inward transport of boron atoms at the (10-11)-oriented ruthenium surface (1.5 × 10¹⁴ B atoms/cm², migration from the most favorable site no deeper than 2.15 Å to the most favorable one 2.15–4.3 Å deep) was studied in BEEF-vdW on rescaled rev-vdW-DF2 geometries (remark: not checked against measurements; a host atom moved far off its site), where its overall ΔE‡ (no ZPE correction) equals 2.11 eV.
Within HISS + transition-state theory with r2SCAN prefactors, a single H trapped at an O vacancy in amorphous In–Sn–O with an In:Sn cation ratio of 9:1 (site mean) (remark: a learned potential made the glass; not checked against measurements; in r2SCAN it would probably ionise first at most sites) is found to have a log10 of the hop rate (s⁻¹) for the lowest-barrier H jump between metal atoms, charge state +1, 100 °C of -7.3, a log10 of the hop rate (s⁻¹) for the lowest-barrier H jump between metal atoms, charge state +1, 250 °C of -1.5 and a log10 of the hop rate (s⁻¹) for the lowest-barrier H jump between metal atoms, charge state +1, 400 °C of 1.8.
AlH(CH₃)Cl(a) → AlH(CH₃)(a) + Cl(a) on RuAl(110)-Al/Ru was studied in rev-vdW-DF2 (remark: this method missed its lab check), where its activation energy (Ea) relative to the adsorbed reactant state equals 0.08 eV and its transition-state energy relative to the gas-phase reactant equals -2.84 eV.
Within r2SCAN+rVV10, the reaction La-O + H2 → La-H + H-O of one molecule with one La-O bond in glassy La₂O₃ (at the saddle point of the reaction at a single typical 2.41 Å bond, target La 7-fold coordinated by O, leaving O 3-fold by La at 104° and 122° to the bond) (remark: a learned potential made the glass; other bonds change too; the attacked bond doesn't fully break; the product is barely a minimum) is found to have a Bader charge on the attacked La atom of 2.10 e, a net atomic charge of the leaving O from Bader analysis of -1.34 e, a Bader charge on the attacking H atom of the molecule of -0.49 e and a net Bader charge on the transferring H of 0.38 e.
Within PBEsol ΔSCF on r2SCAN+rVV10 geometries, a surface Hf atom (bonded to 3 O and 3 F, and to O of the adsorbate; 2.7 Å below the adsorbate-free surface's top heavy atom) beside intact adsorbed H2O on a-HfO₂ (6.7 F/nm²) (coverage = 0.84/nm2) (remark: its lab check passed, but had no case like this; one small patch, and a learned potential made the glass; the surface is metastable, as it has a lower form; its calibration, in a metal, may not carry over; a bond of the surface opens; less sure for a transition metal in a compound) is found to have a BE(Hf 4f7/2) relative to E_vac of the surface prior to adsorption (single-line experimental calibration) of 22.23 eV.
Within r2SCAN on HSE06 geometries, C on Si's site next to S on O's site in α-quartz SiO2 [P3221] (charge -1, spin 1/2, about C1 symmetry) (remark: a lower, rearranged state exists) is found to have a total net spin on carbon atoms of 0.66 electrons, a total net spin on oxygen atoms of 0.30 electrons, a total net spin on sulfur atoms of 0.01 electrons and a total net spin on silicon atoms of 0.03 electrons.
Within r2SCAN+rVV10//rev-vdW-DF2, SiH₃F(a) → SiH₂F(a) + H(a) on CoSi₂(110)-Co/Si (remark: the same calculation in rev-vdW-DF2 missed its lab check; it probably has a faster way to split; a reactant or product has no intact minimum) is found to have a transition-state energy relative to the gas-phase reactant of 0.06 eV.
Within HSE06 ΔSCF on r2SCAN geometries, a Ga atom (neighbours O at 1.80, 1.86 and 1.89 Å; H at 1.61 Å; nearest metal Zn at 2.52 Å; 1.61 Å from the defect) at an O vacancy holding one H (charge +1; as H on metal; the missing O was bonded to 2 Ga and 1 Zn; nearest metals Ga at 2.1 Å, Zn at 2.3 Å, Ga at 2.4 Å, Ga at 3.0 Å and Zn at 3.2 Å) in a-GaZnO (Ga:Zn = 1:2) (remark: not checked against measurements; a learned potential made the glass; includes a lasting rearrangement of the glass; without the cell's charged background, about 0.2 eV higher per unit of positive charge) is found to have a Ga 2p core-level shift (CLS) from the mean Ga binding energy in the pristine film of 0.15 eV.
Tc_Ti in antiferrodistortive STO (M_tot = 0 μ_B at q = +3, M_tot = 1 μ_B at q = +2) was studied in r2SCAN + one-dimensional multiphonon theory with HSE06 coupling (remark: depends on the cell's size; may include a distortion of the host itself; other routes probably dominate; such values missed their lab check badly, and real capture can be far faster), where its direct MPE hole capture cross section at 300 K (initial charge +2) equals 2.1e-17 cm².
Within DFT (PBEsol), the band of the N-H stretch of hydrogen-bonded NH bonded to two Si (one mode per cell) at the reacting site after the step N-H* + HfBr4 → N-HfBr3* + HBr on NH₂/NH-terminated β-Si₃N₄(0001) (6.0 NH₂ nm⁻², 6.0 NH nm⁻²) (1.5 nm² per periodic cell) (remark: such values missed their lab check in r2SCAN+rVV10; the product may have lower forms) is found to have a harmonic frequency ω of 2803 1/cm.
the reaction AlH(Me-amd)* → Al(Me-amd)* + H* on Al/Cu-terminated η2-CuAl(001) (axes b < c < a) (Me-amd: N,N'-dimethylacetamidinate) was studied in RPBE//rev-vdW-DF2 (remark: this method puts whole depositions too far uphill), where its reaction energy relative to isolated adsorbed species, without coadsorbate interactions equals 0.78 eV.
gaseous GeCl3(NEtMe) (name: trichloro(ethylmethylamino)germane) was studied in binary-encounter-Bethe (BEB) theory on G0W0 levels//ωB97X-D3(BJ) (remark: not checked against measurements), where its total electron ionization cross section at 10 eV equals 0.0827 Å², its total electron ionization cross section at 12 eV equals 0.391 Å², its total electron ionization cross section at 15 eV equals 2.91 Å², its total electron ionization cross section at 20 eV equals 8.54 Å², its total electron ionization cross section at 30 eV equals 16.5 Å² and its total electron ionization cross section at 50 eV equals 22.9 Å².
the product complex of the gas-phase protolysis Ir(Me-amd)(CO)2 + HI → IrI(CO)2 + HMe-amd (singlet; HMe-amd: N,N'-dimethylacetamidine, Me-amd: N,N'-dimethylacetamidinate) was studied in PW6B95-D3(BJ)//ωB97X-D3(BJ) (remark: not checked against measurements), where its relative enthalpy at 298 K (vs. separated reactants) equals -153.2 kJ mol⁻¹.
SiH3SiH2 adsorbed on Si-terminated IrSi(011) (axes b < a < c) precovered with 5.1 F per nm² (1.57 nm² cell) was studied in rev-vdW-DF2 (remark: this method missed its lab check on clean surfaces; a bond is so stretched that an adsorbate may be little more than its pieces; an adsorbate has partly split), where its adsorption energy relative to that on the clean surface (positive = destabilized) equals 0.10 eV.
the gas-phase dissociative ionization e⁻ + Sc(NH2)(OiPr)2 → Sc(NH2)(OiPr) + OiPr⁺ (rearranged) + 2 e⁻ was studied in r2SCAN-D4//ωB97X-D3(BJ) (remark: not checked against measurements), where its thermochemical threshold at 0 K equals 10.58 eV.
The etch step *TiF + *O + HF(g) + H2O(g) → *TiF-F + *O-H + H2O(g), where F is shared with Ti (HF splitting its H-F bond over TiF and O, with H2O as the proton's relay) on fluorinated anatase TiO2(101), with 5.2 terminal F and 5.2 bridging F per nm² (at a site with one Ti that starts bonded to O at 1.86, O at 1.93, O at 1.93, O at 1.96, O at 2.00 and F at 1.98 Å, 1.16 nm² cell) was studied in r2SCAN+rVV10, where its ΔE_ZPE (coadsorption of both molecules, before reaction) equals 0.16 eV and its ZPE correction to the reaction energy (separated reactants → separated products) equals 0.15 eV.
Within r2SCAN meta-GGA, an excess helium atom in a-WSi₂ (in one cell, at the most stable site, with nearby atoms Si 2.41, Si 2.53, Si 2.55, Si 2.69, Si 2.70, Si 2.71, W 2.95, W 3.05, W 3.32, W 3.44, W 3.50 Å away) (remark: a most stable site has a host atom moved to another place, and a lower one may have been missed; a learned potential made the glass) is found to have a Bader charge QB of helium of -0.09 e, an approximate partial volume of He of 6.5 Å^3 and a maximum atomic displacement in the host (occurring for W) of 3.20 angstrom.
Within r2SCAN-D4/SMD//B3LYP-D4, Si–C bond cleavage in the SiC or SiCO cluster model Si(OH)₂F-CH₂SiH₃ by H₃PO₄ in aqueous solution (microsolvated by 3 extra waters, 1 mol/L etchant, associative route) (remark: this method missed its lab check; the change with temperature is unreliable) is found to have a log10 of the pseudo-first-order Eyring rate constant per bond in s⁻¹ at 80 °C and 1 mol/L etchant of -10.0 and a log10 of the pseudo-first-order Eyring rate constant per bond in s⁻¹ at 160 °C and 1 mol/L etchant of -7.9.
Within HSE06 (partly with r2SCAN force constants) + T-matrix and Boltzmann transport, Pt_Zn in zinc(II) oxide (ZnO) (charge 0, 2 unpaired electrons, off-site Pt relaxation, defect density 1×10^20 cm^-3) (remark: the same calculation in r2SCAN missed its lab check; leaves out scattering by the defect's spin or reorientation; the longest shear waves are probably too slow) is found to have a mean defect-induced phonon scattering rate at 0.5 THz of 0.38 ns⁻¹ and a mean defect-induced phonon scattering rate at 1 THz of 180 ns⁻¹.
an added Ge atom in a-Si₂N₂O (Fermi level at the middle of the band gap) was studied in r2SCAN meta-GGA (remark: not checked against measurements; a learned potential made the glass; no lower charge was tried; the guest binds to a flaw of the glass in some cells), where its lowest-energy charge state equals 0.00 e.
gaseous PO(OMe) (name: methoxooxophosphorus) was studied in binary-encounter-Bethe (BEB) theory on Hartree-Fock orbitals with an ωB97M-V threshold (remark: this method missed its lab check), where its peak value of the total electron ionisation cross-section Q_ion equals 8.05 Å².
Within collision theory for hard spheres 5 Å across, the gas-phase ligand exchange ReCl5 + AlI3 → ReCl4I + AlClI2 (remark: not checked against measurements; no saddle was found, and the real rate may be far lower) is found to have a common logarithm of an upper bound on the second-order rate coefficient in cm³ molecule⁻¹ s⁻¹ at 100 °C in the infinite-pressure limit of -9.8, a common logarithm of an upper bound on the second-order rate coefficient in cm³ molecule⁻¹ s⁻¹ at 200 °C in the infinite-pressure limit of -9.7, a common logarithm of an upper bound on the second-order rate coefficient in cm³ molecule⁻¹ s⁻¹ at 300 °C in the infinite-pressure limit of -9.7 and a common logarithm of an upper bound on the second-order rate coefficient in cm³ molecule⁻¹ s⁻¹ at 400 °C in the infinite-pressure limit of -9.7.
Within r2SCAN meta-GGA, an O atom (bonded to 2 In and 2 Zn; 3.54 Å from the defect) at an O vacancy with one H 3.4 Å away (charge -1; as H on metal; the missing O was bonded to 3 In and 1 Zn; the metals nearest to the vacant site are In at 1.7 Å, In at 2.0 Å, In at 2.4 Å, In at 2.5 Å and Zn at 3.7 Å) in a-InZnO (In:Zn = 5:1) (remark: not checked against measurements; a learned potential made the glass; the structure isn't a minimum in HSE06; it may ionize in a larger cell; metals trap two of the electrons, and in HSE06 such forms are almost never as stable as charge +1; without the cell's charged background, about 0.2 eV higher per unit of positive charge; with the core hole its sign may differ) is found to have an O 1s binding energy shift without final-state effects, relative to the O average in the defect-free film of 0.40 eV and an O 1s BE shift (initial state only, same atom, defective minus pristine) of -0.10 eV.
Within PBEsol on HSE06 geometries, the Cᵢ-S_C associate in carbon (C) [Fd-3m, cubic] (charge +1, spin 1/2, about C1 symmetry, nucleus: C with 3 C at 1.43 to 1.53 Å and 1 S at 1.65 Å, 2.19 Å from the atom with the most spin) is found to have an isotropic HFCC for ¹³C of 58.1 MHz, an anisotropic ¹³C HFC A_aniso (A∥ = A_iso + 2A_aniso) of 4.55 MHz and a spin density integrated over the atom's Voronoi cell of 0.038 electrons.